DFT results

Crystal & Space group & System & Functional & Remark & Result & measured \\
\hline
MoReS4 & C2/m & - & PBE+D3(BJ) & - & mean layer spacing 6.025 Å & - \\
Na$_2$LiRh$_3$O$_6$(010) surface & No. 12 & 4.7 Å slab & DFT-r2SCAN & - & surface energy 2.08 J/m² & - \\
Pb$_3$STe$_2$(10$\bar{1}$0) surface & No. 164 & 15.6 Å slab & HSE03 & - & conduction band minimum below the vacuum level 3.99 eV & - \\
CuO & No. 131 & F$_{\mathrm{O}}$, substituted fraction x = 1/16 & WC & - & D(E) averaged from about 0.4 eV below to about 0.4 eV above E$_F$ 0.591 states/eV per atom & - \\
Mg$_4$GeSiO$_8$ & No. 46 & - & DFT-PBE & - & lattice parameter a 5.819 Å; unit cell dimension b 8.412 Å; lattice constant c 11.72 Å & - \\
wurtzite AlP & P63mc & (11-20) surface, 9.6 Å film & DFT (LDA) & - & calculated smallest valence-to-conduction band gap at the same k-point 1.839 eV & bulk AlP (F-43m): smallest direct gap = 3.6 eV (298 K, at zone centre) \\
HfMoN$_2$(11$\bar{2}$0) surface & No. 187 & 4.4 Å slab & DFT-PBEsol & - & surface energy 2.58 J/m² & - \\
GaAlNAs & Pmm2 & - & DFT-PBE & doubtful: the average over energy may be far from the value at the Fermi level itself, and can even change the other way & D(E) averaged from about 0.4 eV below to about 0.4 eV above E$_F$ 0.137 states/eV per atom & - \\
orthorhombic NiGe(010) surface & No. 62 & 7.0 Å slab & DFT-PBE & - & surface energy 1.40 J/m² & - \\
GeSb$_2$S$_2$Te$_2$ & No. 160 & - & DFT (LDA) & doubtful: the gap is so narrow that the bands may be inverted & directionally averaged hole effective mass (harmonic mean) 0.349 mₑ & - \\
CdIn$_4$As$_4$S(11$\bar{2}$0) surface & No. 160 & 4.3 Å slab & r²SCAN+D3(BJ) & - & calculated smallest valence-to-conduction band gap at the same k-point 1.835 eV & - \\
Mg$_3$La(110) surface & No. 225 & 10.5 Å slab & DFT-PBE & - & D(E) averaged from about 0.2 eV below to about 0.2 eV above E$_F$ 0.727 states/eV per atom & - \\
ordered W$_{0.5}$Mo$_{0.5}$N & No. 25 & Sn$_{\mathrm{Mo}}$, substituted fraction x = 1/8 & LAK & doubtful: it includes the strain energy of another functional's geometry & substitution energy 3.18 eV & - \\
Li4SrP2 & R-3m & (10-10) surface, 6.1 Å film & DFT-PBEsol & - & average nearest-neighbour interatomic distance 2.461 Å; film thickness (nucleus to nucleus) 6.375 Å; minimum nearest-neighbour distance 2.254 Å & - \\
YAlO$_3$ & - & (11$\bar{2}$0) thin film, t ≈ 11 Å, outermost O atoms replaced with Se & revPBE & - & IP 6.90 eV & - \\
Sc2S2Se & I-4m2 & (100) surface, 11.3 Å film & DFT-PBEsol & - & conduction band minimum below the vacuum level 5.68 eV & - \\
HfTa2Nb3N6 & Pm & - & LAK & - & D(E) averaged from about 0.4 eV below to about 0.4 eV above E$_F$ 0.265 states/eV per atom & - \\
In2AlP3 & P3m1 & Hf substituting for In (site 1 of 2), 1 in 8 & LAK & doubtful: the moment doesn't fit the electron count, so bands are partly filled on this k-mesh & M$_{tot}$ per cell 0.899 Bohr magnetons; largest single-site spin moment (m$_{max}$) 0.383 Bohr magnetons & - \\
ordered Ga$_{0.6}$Al$_{0.4}$Sb & - & (11$\bar{2}$0) thin film, around 9 Å thick, {110} surface in the parent cubic setting, substitutional P on the outermost Sb sites & HSE06@PBE & - & calculated electronic band gap 0.96 eV & - \\
PtCuAl$_3$ & No. 156 & neutral V$_{\mathrm{Pt}}$, supercell size: 30 atoms, reference: pure elements & DFT-PBE & - & formation energy E$_f$ 3.04 eV & - \\
ordered Sn$_{0.75}$Ge$_{0.25}$Te & No. 160 & neutral V$_{\mathrm{Ge}}$, 32 atoms per supercell & DFT-PBEsol & - & average nearest-neighbor outward relaxation at the defect site 0.262 Å; maximum host-atom displacement 0.263 Å & - \\
Ba2ZnO3 & C2/c & (001) surface, 12.4 Å film & revTPSS & doubtful: it includes the strain energy of another functional's geometry & surface energy 0.74 J/m² & - \\
ScInAlN3 & P3m1 & - & SevenNet-0+D3(BJ) (machine-learned potential) & - & formation energy per atom -1.01 eV per atom & - \\
Si$_2$C(001) surface & No. 227 & 10.1 Å slab & DFT-PBEsol & - & average nearest-neighbour interatomic distance 2.001 Å; film thickness (nucleus to nucleus) 8.035 Å; minimum nearest-neighbour distance 1.980 Å & - \\
W & - & (110) film, about 11 Å thick & WC & - & E$_{vac}$ − E$_F$ 4.86 eV & - \\
AgTcO$_4$(001) surface & No. 88 & 8.3 Å slab & DFT (LDA) & - & calculated electronic band gap 1.01 eV & - \\
ordered CdS$_{0.5}$Se$_{0.5}$ & No. 160 & F$_{\mathrm{S}}$, substituted fraction x = 1/7 & DFT-PBEsol & - & substitution energy -0.54 eV & - \\
SnCu & - & (10$\bar{1}$0) thin film, t ≈ 11 Å, outermost Sn atoms replaced with Al & r²SCAN+rVV10 & doubtful & D(E) averaged from about 0.2 eV below to about 0.2 eV above E$_F$ 0.427 states/eV per atom & - \\
SiO$_2$(110) surface & No. 82 & 12.5 Å slab & DFT-PBE & - & calculated electronic band gap 3.77 eV & bulk SiO2 (amorphous, fused silica): band gap = 8.9 eV \\
Ru2PtCoAl2 & P4mm & (110) surface, 8.2 Å film & DFT-PBE & - & E$_{vac}$ − E$_F$ 4.82 eV & - \\
rutile-type WO$_2$(001) surface & - & 5.3 Å slab & DFT-PBEsol & - & average nearest-neighbour interatomic distance 1.900 Å; film thickness (nucleus to nucleus) 3.879 Å; minimum nearest-neighbour distance 1.879 Å & - \\
Ta$_2$NbC$_3$(10$\bar{1}$0) surface & No. 164 & 8.2 Å slab & DFT-PBE & - & average nearest-neighbour interatomic distance 2.090 Å; film thickness (nucleus to nucleus) 7.012 Å; minimum nearest-neighbour distance 2.006 Å & - \\